DFT results

Within DD-RSH-CAM, ordered Cd₀.₅Zn₀.₅S (P4̄m2, tetragonal) is found to have a computed largest spacing between adjacent energy levels near the Fermi level of 3.081 eV and a computed electronic gap between occupied and empty levels of 3.081 eV.